First-principles data

| Crystal | Space group | Case | Method | Remark | Result |
|---|---|---|---|---|---|
| Co5Al4 | I4/mmm | -1.5% biaxial strain in the (001) plane | DFT-r2SCAN | - | density of states within about 0.2 eV of the Fermi level 0.703 states/eV per atom; spin polarisation near the Fermi level -38.45 %; largest spin moment on one atom 1.263 μB |
| Ir3PtAl4 | R-3m | - | DFT-r2SCAN | - | density of states within about 0.2 eV of the Fermi level 0.699 states/eV per atom |
| tetragonal TiMoCu4Ag2 | P-4m2, #115 | - | DFT-PBEsol | - | density of states within about 0.2 eV of the Fermi level 1.255 states/eV per atom; spin polarisation near the Fermi level 2.84 %; largest spin moment on one atom 1.211 μB |
| monoclinic SrCaPd2Al4Si2 | C2, #5 | (100) plane strained biaxially by -2.4% | HSE03+SOC | - | density of states within about 0.2 eV of the Fermi level 0.235 states/eV per atom |
| cubic Rh2AgGe | Fm-3m, #225 | - | vdW-DF3-opt2 | - | density of states within about 0.2 eV of the Fermi level 0.420 states/eV per atom; mean Fermi velocity 4.857 10⁵ m/s; shear modulus (Hill average) 14.24 GPa; Young's modulus (Hill average) 41.70 GPa; elastic constant C11 244.0 GPa; elastic constant C12 168.1 GPa |
| tetragonal Co2RuNi2Al5 | P4mm, #99 | - | DFT (LDA) | - | density of states within about 0.2 eV of the Fermi level 0.499 states/eV per atom; spin polarisation near the Fermi level 2.24 %; largest spin moment on one atom 0.176 μB |
| cubic TiAg | Pm-3m, #221 | same cell size and shape as TiCo | WC | - | density of states within about 0.2 eV of the Fermi level 1.526 states/eV per atom; mean Fermi velocity 2.864 10⁵ m/s |
| orthorhombic HfTiV2N4 | Pmm2, #25 | - | DFT-r2SCAN | - | density of states within about 0.2 eV of the Fermi level 0.593 states/eV per atom |
| monoclinic Fe4PtCo3 | C2/m, #12 | - | DFT-r2SCAN | - | density of states within about 0.2 eV of the Fermi level 0.913 states/eV per atom; spin polarisation near the Fermi level -71.74 %; largest spin moment on one atom 2.923 μB |
| rhombohedral In2Ga2AsSb3 | R-3m, #166 | -1.5% axial strain in the [0001] direction | AM05 | doubtful | density of states within about 0.2 eV of the Fermi level 0.595 states/eV per atom |
| tetragonal NaCu2AsSe4 | P-42m, #111 | same cell size and shape as AgCu2AsSe4 | DFT-r2SCAN | doubtful: it relaxed to a cell whose proportions differ from the given one's by over 8% | density of states within about 0.2 eV of the Fermi level 0.346 states/eV per atom |
| orthorhombic Ti4Ir2Si3Ge | Amm2, #38 | - | LAK | - | density of states within about 0.2 eV of the Fermi level 0.457 states/eV per atom |